First-principles data

[LAK on r2SCAN geometries] amorphous multicomponent oxide with In, Ga and Zn cations in a mole ratio of 2:3:1, 36 Ga atoms, quenched, defect-free, sample ID 4 (remark: such values missed their lab check; a learned potential made the glass): absolute gallium-71 quadrupolar coupling C_Q averaged over all gallium atoms = 13.6 MHz, mean absolute ⁷¹Ga quadrupolar coupling constant C_Q over the 24 sites coordinated by 4 O atoms = 13.8 MHz, mean absolute ⁷¹Ga quadrupolar coupling constant C_Q over the 10 sites coordinated by 5 O atoms = 13.7 MHz